DFT results

ωB97M-V/SMD//B3LYP-D4 predicts that the first transition state in the aqueous cleavage of the Si-N bond of Si(NHSiH3)(NH2)2-NHSiH3 (a cluster model of silicon nitride) by two HF (3 further explicit waters, etchant at 1 mol/L, its parts already together, associative path; at this point: Si-F forms and H transfer) has a Si-N WBO (bond to leaving group) of 0.82, an intrinsic atomic orbital (IAO) charge on the Si center of 1.76 e, a leaving N atom charge (IAO) of -1.18 e and a Wiberg bond order of the Si–F bond being formed of 0.09. RPBE on rescaled rev-vdW-DF2 geometries gives subsurface interstitial O under the Co/Si-terminated CoSi(100) surface (the most weakly bound atom of an adsorbed layer of 5.1 O atoms/nm² (4 per cell), with the others left on the surface, most stable site 2.15 to 4.3 Å deep) (remark: the same calculation in rev-vdW-DF2 missed its lab check on pure metals) a relative energy vs. surface O of 3.02 eV. rev-vdW-DF2 gives the reaction MoH2Cp2* → MoHCp2* + H* on Mo(321) precovered with 10.8 H per nm² (cell cross-section 1.67 nm^2) a TS Mo···H distance (bond cleavage) of 2.14 Å, a transition-state imaginary-mode wavenumber with immobile slab atoms, sign dropped of 237 cm^-1, a net charge on the adsorbate at the saddle point (Bader partitioning) of -1.28 e and a zero-point energy correction to the forward activation energy of -0.05 eV. r2SCAN gives interstitial Cu near the interface of SiO2 on Si(001) (model 2) (2.7 Å into the Si from interface 1, bonded to 1 O + 6 Si at charge +1, bonded to 1 O + 1 Si at charge -1) (remark: one site in one model; one charge is only metastable) a thermodynamic transition level ε(+1/0) relative to the Si valence band maximum of 0.91 eV. r²SCAN-D4/SMD//B3LYP-D4 gives aqueous-phase scission of the hafnium–oxygen bond in HfF₃-OHf(OH)₃ (a molecular model for HfO₂) by H₃PO₄ (plus 3 explicit H2O, etchant conc. 1 M, route beginning with attachment of the incoming group to the metal) (remark: this method missed its lab check; includes the metal's uptake of water; the metal may hold too few waters; forms with a further bridge, which can be much lower, were left out) a ΔG of the reactant complex vs. separated reactants (25 °C) of -109.2 kJ mol⁻¹, a G(first intermediate) − G(separated reactants) at 25 °C (intermediate with the bond intact and a new non-water group on the metal) of -148.3 kJ mol⁻¹, a TS2 free energy referenced to the free reactants (H-transfer step, T = 25 °C) of -138.5 kJ mol⁻¹, a Gibbs free energy of the second intermediate (bond intact, new non-water ligand on the metal) relative to the separated reactants at 25 °C of -156.8 kJ mol⁻¹, a ΔG(separated reactants → Hf-O cleavage TS3) at 25 °C of -112.0 kJ mol⁻¹ and a Gibbs energy ΔG of the post-reactive complex relative to the reactants at infinite separation (25 °C) of -126.2 kJ mol⁻¹. rev-vdW-DF2 gives Al substituting for Mo adjacent to V_S in free-standing monolayer 2H-MoS₂ (remark: such values missed their lab check) a (+1/0) donor level above the valence band of 0.00 eV, a (+1/0) donor level below the conduction band of 1.72 eV, a defect level ε(+1/0) with respect to the vacuum level of -6.16 eV, a (0/-1) acceptor level above the valence band of 0.92 eV, a (0/-1) acceptor level below the conduction band of 0.81 eV and a defect level ε(0/-1) with respect to the vacuum level of -5.24 eV. r2SCAN gives the Si–Zn complex (Si_Ga–Zn_Ga) in Ga1 In1 O4 Zn1 (P2/m, No. 10) (cation-ordered cell, M = 1 μB at charge +1, M = 0 μB at charge 0) (remark: one charge would lose its carrier to a band; from an extrapolated curve; such barriers missed their lab check, and real ones can be far lower) a Marcus barrier for conduction-band electron capture by the +1 charge state of 1.46 eV, a classical barrier for hole capture at charge state 0 (configuration-coordinate diagram) of 0.13 eV and an activation barrier for capture of a hole at charge 0, Marcus model of 0.13 eV. r²SCAN with HSE06 band edges gives a Co dopant on an Al site (Co_Al) in ordered Ga₀.₈₇₅Al₀.₁₂₅As (F4̄3m, No. 216) (ordered alloy, chemical potentials referenced to the elemental phases) (remark: not checked against measurements) a defect formation enthalpy with the Fermi energy at midgap of 1.62 eV and a preferred defect charge q with the electron chemical potential at mid-gap of -1 e. transition-state theory on HSE06//r²SCAN+rVV10 with r²SCAN+rVV10's prefactor predicts that an individual In adatom on the (2×1) reconstruction of Si(100) with all dimer atoms singly H-terminated (remark: the same calculation in r2SCAN+rVV10 missed its lab check on barriers; may depend on the cell and k-mesh) has a surface-diffusion hop rate per path, lowest-barrier direction, 25 °C of 5.8e+07 s⁻¹, a surface-diffusion hop rate per path, lowest-barrier direction, 100 °C of 3.8e+08 s⁻¹, a surface-diffusion hop rate per path, lowest-barrier direction, 250 °C of 3.3e+09 s⁻¹ and a surface-diffusion hop rate per path, lowest-barrier direction, 400 °C of 1.1e+10 s⁻¹. PBEsol gives a single Pt atom adsorbed at the B step edge (triangular microfacet) of Mg(0001) (remark: the adatom is metastable, as it's lower once it enters or rearranges the surface) a step attachment energy at the ascending step edge, relative to the terrace (negative if bound to the step) of -1.133 eV. r2SCAN predicts that Cr on Ru's site in Ru2Al3 (I4/mmm) (rich limits set by the pure elements or spontaneous vacancies, ignoring other compounds) (remark: not checked against measurements) has a defect formation energy of dissolved Cr, Ru-rich chemical potentials, bulk Cr reference of 1.30 eV and a defect formation energy of dissolved Cr, Al-rich chemical potentials, bulk Cr reference of -0.61 eV. r²SCAN with semicore states gives an O atom (bonded to 2 In, 1 Ga and 1 Zn at 1.83 to 2.23 Å) in amorphous indium gallium zinc oxide with an atomic ratio of In:Ga:Zn = 3:2:1 (non-defective cell, melt-quench realization 7) (remark: such values missed their lab check; a learned potential made the glass; the sign means little, as η is near 1) a NQCC C_Q for ¹⁷O of 2.23 MHz. optB88-vdW//rev-vdW-DF2 gives the reaction TiCpCl3* + Si* → TiCpCl2* + SiCl* on Si-terminated TiSi(210) (axes b < c < a) (remark: this method puts whole depositions too far uphill) a reaction energy with each species adsorbed separately of -0.21 eV. optB88-vdW//rev-vdW-DF2 gives CH₂CCH₂* on Hf/N-terminated HfN(100) (remark: the same calculation in rev-vdW-DF2 missed its lab check on binding energies) a harmonic Gibbs free energy of adsorption at 10 Pa and 200 °C of -0.88 eV, a harmonic Gibbs free energy of adsorption at 10 Pa and 300 °C of -0.61 eV and a harmonic Gibbs free energy of adsorption at 10 Pa and 400 °C of -0.35 eV. r²SCAN+rVV10 gives the reaction OH* → O* + H* (decomposition of an adsorbed fragment; the group's H moves to a surface N atom that is three or more bonds from its site, and its O atom bonds to a surface In atom that is two bonds from its site) at two bonded surface atoms (In-OH and N-H) on otherwise clean InN(10-10) (1.61 nm² cell) a change in activation barrier due to zero-point energy of -0.09 eV and a change in zero-point energy on reaction of 0.02 eV. harmonic transition-state theory on RPBE//rev-vdW-DF2 gives the MoCl₄–Cl bond-breaking step MoCl₅* → MoCl₄* + Cl* on Si-terminated Mo₃Si(110) with 5.9 CH₃ nm⁻² preadsorbed (cell cross-section 1.35 nm^2) (remark: the layer rearranges into a higher form than its reference, and a lower one may exist; may be too fast, as any rise to the separated fragments isn't counted; the reactant is unbound in this method, so this means little) a 200 °C forward rate constant, log10(k/s⁻¹) of 8.4, a 300 °C forward rate constant, log10(k/s⁻¹) of 9.2 and a 400 °C forward rate constant, log10(k/s⁻¹) of 9.8. r²SCAN+rVV10 predicts that the band of the bend of CH bonded to two C and Hf (the 4th highest in wavenumber of 4 such; 4 modes per cell) at the reacting site after the step O-H* + Hf(MeCp)2Me(OMe) → O-Hf(MeCp)2Me* + MeOH on SiO₂(101) (α-cristobalite, 4.9 single silanols/nm²) (supercell cross-section 1.6 nm²) (remark: such values missed their lab check in r2SCAN+rVV10; the product may have lower forms) has a harmonic band position averaged over modes with intensities as weights of 811 cm^-1 and a vibrational wavenumber in the harmonic approximation with hydrogen exchanged for deuterium of 628 cm^-1. r²SCAN+rVV10 predicts that a short-circuited TiN(111)/ZrO₂(001)/TiN(111) capacitor with a polar Pca2_1 film and Ti-terminated electrodes (8 cation planes thick, rock-salt TiN strained to fit the film, abrupt single-domain model, polarization counted from cubic fluorite, with 1/2 N added for each outermost cation at its top interface, polarized away from the top interface, planes counted from the interface that the polarization points away from) (remark: not checked against measurements) has an average cation Bader charge in cation layer 1 of 2.51 e, an average cation Bader charge in cation layer 2 of 2.68 e, an average cation Bader charge in cation layer 3 of 2.68 e, an average cation Bader charge in cation layer 4 of 2.68 e, an average cation Bader charge in cation layer 5 of 2.68 e and an average cation Bader charge in cation layer 6 of 2.67 e. LDA on r²SCAN+rVV10 geometries gives a ferroelectric o-phase (Pca21) ZrO₂ (111) layer between two grounded Ru (0001) contacts (6 cation planes thick, hcp Ru strained to fit the film, abrupt single-domain model, polarization counted from cubic fluorite, with 1/2 O removed and 1/2 N added for each outermost cation at its top interface) (remark: not checked against measurements; such voltages were far off in lab checks, mostly with the wrong sign) a built-in potential at zero displacement field (top minus bottom electron barrier) of -0.18 V. PBEsol on r²SCAN geometries predicts that Ga substituting for Ru in amorphous Ru₇₂B₂₈ (averaged over the different sites) (remark: the same calculation in r2SCAN missed its lab check; a learned potential made the glass; some hops end in hardly any well; some hops differ from the host atom's; only 2 sites gave a value; sites were chosen for an easy hop of the host's atom) has an activation energy offset from ruthenium self-diffusion by vacancy hopping (migration energy difference minus vacancy binding energy) of -0.92 eV. PW6B95-D3(BJ)//ωB97X-D3(BJ) gives the gas-phase reaction CpRh(C2H4)2 + CH₃CH₂OH → Rh(CH₃CH₂O)(C₂H₄)₂ + C5H6 (remark: the same calculation in ωB97M-V missed its lab check on activation energies; the saddle lies below the separated products) a ΔH‡ (298 K, singlet path, vs. separated reactants) of 129.8 kJ mol⁻¹. HSE06-D3(BJ)//r²SCAN+rVV10 predicts that the reaction Cu* + Cl* + Hhfac(g) → Cu vacancy + Cu(hfac)(g) + HCl(g) at a top Cu atom (originally bonded to 3 Cl) on CuCl(110) (1.60 nm^2 surface supercell) (remark: r2SCAN+rVV10 missed its lab check on which materials etch; the whole slab distorted, so it may not be the real surface) has an overall reaction energy per atom removed of 3.03 eV. r²SCAN+rVV10 predicts that a rearranged form of bare β-Si3N4(0001), after adsorbing 2.7 Cl per nm² (1.50 nm² cell) (remark: a rebuilt layer, which a real surface needn't reach) has a pre-modification mean Bader charge of surface Si that becomes bonded to 1 added Cl of 3.11 e, a mean Bader charge of surface Si bonded to 1 added Cl, after modification of 3.16 e, a d_bb(Si–N), mean over intact back bonds, before modification, surface Si bonded to 1 added Cl of 1.739 Å and an average backbond length to N after the modification for surface Si bound to 1 of the added Cl (intact backbonds only) of 1.735 Å. PBEsol gives Ir at the coincidence interface of Cu(111) with bcc Ta(110) (one solute atom per 0.78 nm², matched at 14:10 surface cells, rotated by 10.2°, Ta strained by 3.1% and -2.7%) (remark: the same calculation in r2SCAN missed its lab check; an idealized interface, with no sites tried inside the Ta; the conductor would break within itself first) a Rice-Wang embrittlement energy per solute atom, signed negative for embrittlers and positive for cohesion enhancers, solute ending up on the Cu fracture surface of 1.33 eV. r2SCAN gives the 11 non-hydroxyl O atoms (those within 4 Å of the defect) at interstitial H (charge +1; as a hydroxyl; nearest metals Zn at 2.2 Å, In at 2.5 Å, In at 2.7 Å, Zn at 2.8 Å and Zn at 2.9 Å) in non-crystalline In-Zn oxide of metal composition In:Zn = 1:2 (remark: not checked against measurements; a learned potential made the glass; without the cell's charged background, about 0.2 eV higher per unit of positive charge) a mean initial-state ΔE_B(O 1s) relative to the same atoms with no defect of 0.01 eV. PBE0-D3(BJ)//ωB97X-D3(BJ) predicts that the gas-phase dissociative electron attachment e⁻ + Sb(tBu)Cl2 → Sb(tBu)Cl + Cl⁻ (remark: not checked against measurements) has a 0 K thermochemical threshold energy of -0.03 eV. HSE06 gives an N vacancy near the interface of Si3N4 on Si(111) (2.4 Å into the amorphous Si3N4 from interface 1, at a site bonded to 3 Si) (remark: one site in one model; one charge is only metastable; the defect moves or rebonds away from this site; this method missed its lab check; includes rebonding) a configuration-coordinate difference ΔQ between the +1 and -1 charge states of 11.1 amu^½ Å. transition-state theory on RPBE gives a single Nb adatom on Ni(100) (remark: the same calculation in r2SCAN+rVV10 missed its lab check on barriers; the prefactor is assumed, and may be tenfold off) a surface exchange rate per path for the adatom at 25 °C of 0.012 s⁻¹, a surface exchange rate per path for the adatom at 100 °C of 9.5 s⁻¹, a surface exchange rate per path for the adatom at 250 °C of 19000 s⁻¹ and a surface exchange rate per path for the adatom at 400 °C of 1.3e+06 s⁻¹. PBE0-D3(BJ)//ωB97X-D3(BJ) gives the gas-phase dissociative electron attachment e⁻ + GeH3(hmds) → GeH2(hmds)⁻ + H (hmds: bis(trimethylsilyl)amido) (remark: not checked against measurements) a 0 K thermochemical threshold energy of 1.47 eV. harmonic transition-state theory on RPBE//rev-vdW-DF2 predicts that the surface reaction SiCl₂F₂_ads → SiClF₂_ads + Cl_ads on CoSi₂(110), Co/Si termination has a log10 of the reverse rate constant in s⁻¹ at 300 °C, per site at unit coverages of 0.7 and a log10 of the fraction of gas-phase collisions with the surface that lead to reaction at 300 °C of -14.0. r²SCAN with semicore states gives an O atom (bonded to 2 Ga and 1 Zn at 1.86 to 1.93 Å) in amorphous indium gallium zinc oxide with an atomic ratio of In:Ga:Zn = 1:1:2 (non-defective cell, melt-quench realization 8) (remark: such values missed their lab check; a learned potential made the glass) a NQCC C_Q for ¹⁷O of 5.28 MHz. one-shot HSE06 on r²SCAN+rVV10 orbitals and geometries predicts that a free-standing β-Ga₂O₃ (001) slab (C2/m phase) with 6 cation layers (2×1, each face 1 × (O → 2 Cl) per 37 Å² cell, cell for indices 12.2 × 3.0 × 5.8 Å) (remark: not checked against measurements) has a surface energy γ (mean of both faces, relative to the crystal and free HCl and H2O at 0 K) of 0.48 J/m2, an energy relative to the bulk β (C2/m) phase and free HCl and H2O at 0 K of 93.0 meV per cation, a surface reaction energy for HCl on the bare film, per O swapped for 2 Cl with H₂O eliminated (negative if downhill) of -2.249 eV and an ionization potential change ΔI compared with the bare slab (bulk valence band top to vacuum level, both faces averaged) of -1.22 eV.